DFT results

According to r2SCAN, L12 MnPd3 (Pm-3m) has an energy of formation of -0.36 eV per atom.

At the r2SCAN level, BaZr4(PO4)6 (R-3) shows an energy of formation of -3.04 eV per atom.

At the r2SCAN level, titanium dioxide (Pmmn) shows an energy of formation of -3.26 eV per atom. When TiO2 (rutile, P42/mnm) is measured, the formation enthalpy is -945 kJ/mol (298 K).

According to r2SCAN, AsGaMg2N4 (I-4) has an energy of formation of -0.64 eV per atom.

At the r2SCAN level, Ag2BInO4 (I-4) shows an energy of formation of -1.32 eV per atom.

At the r2SCAN level, La3Si8Y (P6/mmm) shows an energy of formation of -0.63 eV per atom.

According to r²SCAN+U, Bi5V3O15 (P1) has an energy of formation of -1.89 eV per atom.

According to r²SCAN+rVV10, HfN4Sc3 (Cmmm) has an energy of formation of -2.26 eV per atom.

At the r2SCAN level, VW3 (Pm-3n) shows an energy of formation of 0.06 eV per atom.

At the r2SCAN level, A15 SbTa3 shows an energy of formation of -0.16 eV per atom.

According to PBEsol, La2S2Si2Sr (R-3m) has an energy of formation of -1.59 eV per atom.

According to r²SCAN+rVV10, Al3GaSb4 (I-42m) has an energy of formation of -0.23 eV per atom.

At the r2SCAN level, Sc4Hf2Tc3Al3 (P-3m1) shows an energy of formation of -0.44 eV per atom.

At the r²SCAN+rVV10 level, NbSe4Tl3 (I-43m) shows an energy of formation of -0.68 eV per atom.

At the r²SCAN+D4 level, Ga4Ge3Se4Si (P-3m1) shows an energy of formation of -0.45 eV per atom.

At the r2SCAN level, Sc3Au3Sb4 (I-43d) shows an energy of formation of -0.68 eV per atom.

According to r2SCAN, CSi2Te (P-42_1m) has an energy of formation of -0.06 eV per atom.

According to r2SCAN, BaFe2N2 (Ibam) has an energy of formation of -0.44 eV per atom.

According to r²SCANh, FeO2Pt (R-3m) has an energy of formation of -1.20 eV per atom.

At the PBEsol level, Hf7O16Ti (F-43m) shows an energy of formation of -3.46 eV per atom.

At the r²SCAN+rVV10 level, In2O6SnTa2 (C2/m) shows an energy of formation of -2.20 eV per atom.

According to r²SCAN+rVV10, Ir2AlGe2 (P3m1) has an energy of formation of -0.42 eV per atom.

According to r²SCAN+rVV10, germanium tetrabromide (P-43m) has an energy of formation of -0.64 eV per atom.

According to r2SCAN, As3LiSi2 (Cmc2_1) has an energy of formation of -0.27 eV per atom.